DFT results

Mg$_4$HgS$_5$ (R3m, No. 160); r2SCAN; largest longitudinal e 0.43 C/m²; largest longitudinal d 7.6 pC/N; largest shear d 13.7 pC/N; size of hydrostatic d 0.0 pC/N; largest longitudinal g 98.8 mV m/N; largest thickness coupling k2 2.4 %
orthorhombic Ba2ScAlSe5 (#36); r²SCAN+rVV10 and r²SCAN; largest longitudinal e 0.12 C/m²; largest longitudinal d 7.8 pC/N; largest shear d 14.3 pC/N; size of hydrostatic d 2.4 pC/N; largest longitudinal g 66.6 mV m/N; largest thickness coupling k2 0.2 %
CuCNH$_2$S$_2$ (P2$_1$2$_1$2$_1$, No. 19); r2SCAN; largest longitudinal e 0.06 C/m²; largest longitudinal d 2.3 pC/N; largest shear d 9.4 pC/N; size of hydrostatic d 0.0 pC/N; largest longitudinal g 38.8 mV m/N; largest thickness coupling k2 0.1 %
CdZn$_3$Te$_4$ (P$\bar{4}$3m, No. 215); r²SCAN+rVV10 and r²SCAN; largest longitudinal e 0.01 C/m²; largest longitudinal d 0.2 pC/N; largest shear d 0.4 pC/N; size of hydrostatic d 0.0 pC/N; largest longitudinal g 2.2 mV m/N; largest thickness coupling k2 0.0 %
Mg$_3$Al$_2$Se$_6$ (R3, No. 146); r²SCAN+rVV10 and r²SCAN; largest longitudinal e 0.21 C/m²; largest longitudinal d 5.9 pC/N; largest shear d 11.1 pC/N; size of hydrostatic d 2.4 pC/N; largest longitudinal g 89.5 mV m/N; largest thickness coupling k2 1.1 %
Mn$_2$FeTaO$_6$ (R3, No. 146); r²SCAN+U and HSE06; largest longitudinal e 2.00 C/m²; largest longitudinal d 10.2 pC/N; largest shear d 18.6 pC/N; size of hydrostatic d 6.2 pC/N; largest longitudinal g 41.0 mV m/N; largest thickness coupling k2 6.6 %
MnIn$_2$Se$_2$S$_2$ (C2, No. 5); r²SCAN+rVV10 and PBEsol+U; largest longitudinal e 0.30 C/m²; largest longitudinal d 5.5 pC/N; largest shear d 10.8 pC/N; size of hydrostatic d 0.0 pC/N; largest longitudinal g 61.5 mV m/N; largest thickness coupling k2 1.4 %
LaHfF7 (P21); r2SCAN; largest longitudinal e 0.26 C/m²; largest longitudinal d 8.4 pC/N; size of hydrostatic d 5.3 pC/N; largest longitudinal g 115 mV m/N; largest thickness coupling k2 1.7 %; largest shear thickness coupling k2 1.0 %
BaYCuCoO$_5$ (P4mm, No. 99); r²SCAN+U and HSE06; largest longitudinal e 2.01 C/m²; largest longitudinal d 18.0 pC/N; largest shear d 14.9 pC/N; size of hydrostatic d 13.8 pC/N; largest longitudinal g 88.6 mV m/N; largest thickness coupling k2 15.8 %
TiRhBi (F-43m); r2SCAN; largest longitudinal e 1.41 C/m²; largest longitudinal d 15.9 pC/N; largest shear d 27.5 pC/N; size of hydrostatic d 0.0 pC/N; largest longitudinal g 54.7 mV m/N; largest thickness coupling k2 3.8 %
InGa$_3$As$_4$ (P$\bar{4}$3m, No. 215); r²SCAN+rVV10 and r²SCAN; largest longitudinal e 0.21 C/m²; largest longitudinal d 2.0 pC/N; largest shear d 3.4 pC/N; size of hydrostatic d 0.0 pC/N; largest longitudinal g 15.5 mV m/N; largest thickness coupling k2 0.2 %
BaCu$_2$F$_8$ (C2, No. 5); r2SCAN; largest longitudinal e 0.39 C/m²; largest longitudinal d 12.6 pC/N; largest shear d 17.0 pC/N; size of hydrostatic d 8.9 pC/N; largest longitudinal g 178 mV m/N; largest thickness coupling k2 5.2 %
Zn$_2$Si$_2$AsP$_3$ (C2, No. 5); r2SCAN; largest longitudinal e 0.09 C/m²; largest longitudinal d 0.6 pC/N; largest shear d 1.6 pC/N; size of hydrostatic d 0.3 pC/N; largest longitudinal g 5.8 mV m/N; largest thickness coupling k2 0.0 %
Cd3BeS4 (I-42m); r2SCAN; largest longitudinal e 0.28 C/m²; largest longitudinal d 4.2 pC/N; largest shear d 7.9 pC/N; size of hydrostatic d 0.0 pC/N; largest longitudinal g 51.0 mV m/N; largest thickness coupling k2 0.9 %
stannite Cu2HgGeS4 (I-42m); r2SCAN; largest longitudinal e 0.43 C/m²; largest longitudinal d 5.5 pC/N; largest shear d 12.9 pC/N; size of hydrostatic d 0.0 pC/N; largest longitudinal g 39.4 mV m/N; largest thickness coupling k2 1.0 %
CdAl$_4$As$_4$Se (R3m, No. 160); r2SCAN; largest longitudinal e 0.06 C/m²; largest longitudinal d 0.5 pC/N; largest shear d 0.5 pC/N; size of hydrostatic d 0.4 pC/N; largest longitudinal g 4.9 mV m/N; largest thickness coupling k2 0.0 %
alpha-dipotassium ditelluride; r²SCAN+rVV10 and r²SCAN; largest longitudinal e 0.02 C/m²; largest longitudinal d 1.4 pC/N; largest shear d 2.8 pC/N; size of hydrostatic d 0.0 pC/N; largest longitudinal g 32.6 mV m/N; largest thickness coupling k2 0.0 %
tetragonal yttrium digermanate; r2SCAN; largest longitudinal e 0.00 C/m²; largest longitudinal d 0.0 pC/N; largest shear d 1.9 pC/N; size of hydrostatic d 0.0 pC/N; largest longitudinal g 0.0 mV m/N; largest thickness coupling k2 0.0 %
CdBeS$_2$ (Pna2$_1$, No. 33); r2SCAN; largest longitudinal e 0.25 C/m²; largest longitudinal d 2.9 pC/N; largest shear d 6.3 pC/N; size of hydrostatic d 0.7 pC/N; largest longitudinal g 35.5 mV m/N; largest thickness coupling k2 0.5 %
MgZn2Te3 (Cc); r²SCAN+rVV10 and r²SCAN; largest longitudinal e 0.03 C/m²; largest longitudinal d 0.6 pC/N; largest shear d 0.9 pC/N; size of hydrostatic d 0.1 pC/N; largest longitudinal g 6.9 mV m/N; largest thickness coupling k2 0.0 %
AgPdF$_6$ (Cc, No. 9); r²SCAN and HSE06; largest longitudinal e 0.33 C/m²; size of hydrostatic d 5.3 pC/N; largest longitudinal g 88.9 mV m/N; largest thickness coupling k2 3.0 %; largest clamped film e31f 0.53 C/m²
MnSnRuO$_6$ (P4$_2$nm, No. 102); PBEsol+U; largest longitudinal e 0.22 C/m²; largest longitudinal d 0.7 pC/N; largest shear d 1.6 pC/N; size of hydrostatic d 0.6 pC/N; largest longitudinal g 4.6 mV m/N; largest thickness coupling k2 0.1 %
CaLaAsTe (R3m, No. 160); r²SCAN+rVV10 and r²SCAN; largest longitudinal e 0.18 C/m²; largest longitudinal d 2.2 pC/N; largest shear d 3.7 pC/N; size of hydrostatic d 0.1 pC/N; largest longitudinal g 16.4 mV m/N; largest thickness coupling k2 0.2 %
Ag4ZrS4 (I-42m); r2SCAN; largest longitudinal e 0.27 C/m²; size of hydrostatic d 0.0 pC/N; largest clamped film e31f 0.43 C/m²
melilite-type Ba$_2$FeGe$_2$O$_7$; r²SCAN+U and HSE06; largest longitudinal e 0.07 C/m²; largest longitudinal d 1.3 pC/N; largest shear d 4.2 pC/N; size of hydrostatic d 0.0 pC/N; largest longitudinal g 15.4 mV m/N; largest thickness coupling k2 0.0 %
SnNbO4 (Cm); r2SCAN; largest longitudinal e 1.53 C/m²; largest longitudinal d 10.1 pC/N; largest shear d 26.4 pC/N; size of hydrostatic d 6.5 pC/N; largest longitudinal g 27.1 mV m/N; largest thickness coupling k2 3.5 %
Ba$_3$Co$_3$(TeO$_6$)(PO$_4$)$_2$ (P321, No. 150); r²SCAN+U and HSE06; largest longitudinal e 0.43 C/m²; largest longitudinal d 8.9 pC/N; largest shear d 18.0 pC/N; size of hydrostatic d 0.0 pC/N; largest longitudinal g 94.5 mV m/N; largest thickness coupling k2 2.0 %
In$_7$S$_{10}$ (R32, No. 155); r²SCAN+rVV10 and r²SCAN; largest longitudinal e 0.22 C/m²; largest longitudinal d 9.5 pC/N; largest shear d 19.0 pC/N; size of hydrostatic d 0.0 pC/N; largest longitudinal g 109 mV m/N; largest thickness coupling k2 1.7 %
Zn$_4$TeSe$_2$S (I$\bar{4}$2m, No. 121); r2SCAN; largest longitudinal e 0.01 C/m²; largest longitudinal d 0.2 pC/N; largest shear d 0.4 pC/N; size of hydrostatic d 0.0 pC/N; largest longitudinal g 1.8 mV m/N; largest thickness coupling k2 0.0 %
WMoO$_6$ (Amm2, No. 38); r2SCAN; largest longitudinal e 0.56 C/m²; largest longitudinal d 5.2 pC/N; largest shear d 10.9 pC/N; size of hydrostatic d 2.3 pC/N; largest longitudinal g 55.3 mV m/N; largest thickness coupling k2 2.0 %
HgCd$_2$Se$_2$S (Cmc2$_1$, No. 36); r²SCAN+rVV10 and r²SCAN; largest longitudinal e 0.44 C/m²; largest longitudinal d 11.4 pC/N; largest shear d 17.9 pC/N; size of hydrostatic d 1.4 pC/N; largest longitudinal g 94.0 mV m/N; largest thickness coupling k2 1.9 %
BeCdSn$_2$P$_4$ (I$\bar{4}$, No. 82); r2SCAN; largest longitudinal e 0.02 C/m²; largest longitudinal d 0.2 pC/N; largest shear d 0.9 pC/N; size of hydrostatic d 0.0 pC/N; largest longitudinal g 1.9 mV m/N; largest thickness coupling k2 0.0 %